| Formula | Space group | System | Method | Formation energy of a neutral O vacancy including the random phase approximation correction [eV] |
|---|---|---|---|---|
| layered Li2MnO3 | C2/m | neutral O vacancy | r2SCAN+rVV10 with the RPA's correction | 3.31 |